First-principles data

reduced-density amorphous InGaZnO4 (ρ = 5.53 g cm⁻³), H atom (of a hydroxyl; nearest O at 0.989 and 1.64 Å; its O has Zn at 1.87 Å (which has 4 O), Zn at 1.93 Å (4 O)) at interstitial H (charge +1; as a hydroxyl; nearest metals Zn at 2.4 Å, Zn at 2.5 Å, Zn at 2.7 Å, In at 3.1 Å and Ga at 3.4 Å) by DFT-r2SCAN (remark: such values missed their lab check, which had only other elements; a learned potential made the glass; includes a lasting rearrangement of the glass) => ²H quadrupole coupling C_Q (eQV_zz/h) 0.214 MHz, EFG tensor asymmetry 0.08